First-principles data

Q: What does r²SCAN give for an O atom (bonded to 1 In and 2 Ga; 2.46 Å from the defect) at an O vacancy holding one H (charge -1; as H on metal; the missing O was bonded to 1 In, 1 Ga and 1 Zn; nearest metals In at 1.9 Å, Ga at 2.1 Å, Zn at 2.1 Å, Ga at 2.8 Å and Ga at 3.2 Å) in glassy InGaZnO₄ (remark: such values missed their lab check; a learned potential made the glass; it may ionize in a larger cell; metals trap two of the electrons, and in HSE06 such forms are almost never as stable as charge +1)?
A: The ¹⁷O quadrupole coupling constant (C_Q) is 6.69 MHz and the asymmetry parameter η of the electric field gradient tensor is 0.29.